{"compound": "Y2BiTe4", "space_group": "Imma", "system": "(112) surface", "method": "r2SCAN+rVV10", "surface formation energy [J/m^2]": 0.45}
{"compound": "olivine-type Mg2GeS4", "method": "r2SCAN+rVV10", "theoretical E_gap [eV]": 2.74}
{"compound": "tetragonal Ga2CdSiP4", "space_group": "I-4, No. 82", "method": "r2SCAN", "K_0 [GPa]": 85}
{"compound": "tetragonal V6Mg4Ca5O24", "space_group": "I4122, No. 98", "method": "r2SCAN+U", "G [GPa]": 55, "modulus of elasticity [GPa]": 140}
{"compound": "monoclinic KSi2As3", "space_group": "C2/c, No. 15", "method": "r2SCAN", "average volume per atom [Å³/atom]": 25.4}
{"compound": "PdV2Se6", "space_group": "C2/m", "system": "(40-3) surface", "method": "r2SCAN+rVV10", "work function φ [eV]": 5.38}
{"compound": "tetragonal GaReGe", "space_group": "I4mm, No. 107", "method": "r2SCAN", "magnetization M [Bohr magnetons per atom]": 0.00}
{"compound": "triclinic NbTaZnO6", "space_group": "P1, No. 1", "method": "HSE06", "theoretical E_gap [eV]": 5.19}
{"compound": "ScZr2N3", "space_group": "I4/mmm", "method": "r2SCAN", "average volume per atom [Å³/atom]": 11.8}
{"compound": "rhombohedral Ta4C3SCl", "space_group": "R3m, No. 160", "method": "r2SCAN", "G [GPa]": 56, "modulus of elasticity [GPa]": 138}
{"compound": "Y5Ru2Bi", "space_group": "I4/mcm", "system": "(001) surface, another cut", "method": "r2SCAN+rVV10", "surface formation energy [J/m^2]": 0.81}
{"compound": "orthorhombic Ir2Bi2O7", "space_group": "Imma, No. 74", "method": "r2SCAN", "crystallographic density D_x [g/cm3]": 11.01, "E_compound − E_competing phases [meV atom⁻¹]": 45, "cohesion energy [eV atom⁻¹]": 4.58, "DOS(E_F) [per eV per atom]": 0.35}
{"compound": "rhombohedral BiSbTe3", "space_group": "R3m, No. 160", "system": "temperature: 600, bands: hse06, carriers: holes, doping: 19", "method": "strained cells' stresses (r2SCAN+rVV10)", "longitudinal elastic stiffness given to AMSET [GPa]": 56}
{"compound": "MoO3", "space_group": "P-1", "method": "HSE06", "theoretical E_gap [eV]": 2.91, "experimental value": "MoO3 (Pnma): band gap = 2.9 eV (direct)"}
{"compound": "tetragonal W23Si44Bi8As2", "space_group": "P4/mmm, No. 123", "method": "r2SCAN", "crystallographic density D_x [g/cm3]": 10.02, "E_compound − E_competing phases [meV atom⁻¹]": 23, "cohesion energy [eV atom⁻¹]": 5.61, "DOS(E_F) [per eV per atom]": 0.16}
{"compound": "trigonal Sc2O2Se", "space_group": "P-3m1, No. 164", "method": "DD-RSH-CAM with spin-orbit coupling", "theoretical E_gap [eV]": 2.43}
{"compound": "Li4MgHf15N20", "space_group": "P4/m", "method": "r2SCAN, from the optical spectrum", "intraband plasma frequency [eV]": 5.08}
{"compound": "MgNb2Be2Ge2", "space_group": "Immm", "method": "PBEsol", "crystallographic density D_x [g/cm3]": 5.99, "E_compound − E_competing phases [meV atom⁻¹]": 191, "DOS(E_F) [per eV per atom]": 0.40}
{"compound": "Ca2WO5", "space_group": "Pna21", "method": "r2SCAN+U", "average volume per atom [Å³/atom]": 12.7}
{"compound": "orthorhombic KB3Se5", "space_group": "Pna21, No. 33", "method": "r2SCAN", "G [GPa]": 15, "modulus of elasticity [GPa]": 37}
{"compound": "MgTaN2", "space_group": "R-3m", "method": "r2SCAN", "K_0 [GPa]": 236}
{"compound": "Ag3Ru4Te8SeCl", "space_group": "Pm", "method": "r2SCAN", "magnetization M [Bohr magnetons per atom]": 0.00}
{"compound": "ZnGa2P2S", "space_group": "Cmc21", "method": "r2SCAN", "formation enthalpy [eV atom⁻¹]": -0.63}
{"compound": "Os4AlSi3", "space_group": "R3", "system": "(11-20) surface", "method": "r2SCAN", "surface formation energy [J/m^2]": 2.59}
{"compound": "orthorhombic Mg2Si5O12", "space_group": "Ima2, No. 46", "method": "r2SCAN", "remark": "without LO-TO splitting", "maximum zone-center phonon frequency (no LO-TO splitting) [cm⁻¹]": 1273}
{"compound": "monoclinic La2CaC6", "space_group": "P21/c, No. 14", "system": "temperature: 900, bands: hse06, carriers: electrons, doping: 19", "method": "strained cells' stresses (r2SCAN)", "longitudinal elastic stiffness given to AMSET [GPa]": 138}
{"compound": "orthorhombic Zn3Li2Ge3O4N4", "space_group": "P2221, No. 17", "method": "HSE06", "theoretical minimum direct band gap [eV]": 3.56, "crystallographic density D_x [g/cm3]": 5.15, "E_compound − E_competing phases [meV atom⁻¹]": 23}
{"compound": "AuTaO4", "space_group": "C2/c", "method": "r2SCAN+rVV10", "K_0 [GPa]": 81}
{"compound": "cubic Zr2CN", "space_group": "Fd-3m, No. 227", "method": "r2SCAN", "magnetization M [Bohr magnetons per atom]": 0.00}
{"compound": "rhombohedral KGe2Si5Sb", "space_group": "R3m, No. 160", "method": "r2SCAN+rVV10", "K_0 [GPa]": 53}
{"compound": "monoclinic Be24Ba8O31", "space_group": "C2, No. 5", "system": "compare: mixture", "method": "BEEF-vdW against the same mixture relaxed again", "BEEF-vdW energy relative to the mixture of competing phases [meV atom⁻¹]": 30}
{"compound": "tetragonal Al3CoMn2", "space_group": "P4/mmm, No. 123", "method": "r2SCAN", "maximum on-site magnetic moment [μ_B]": 3.12, "magnetization [T]": 0.00, "abs((N_↑ − N_↓)/(N_↑ + N_↓)) at E_F [%]": 0.00, "magnetic energy difference ΔE = E_other − E_FM (lowest-energy other order) [meV per magnetic atom]": -16}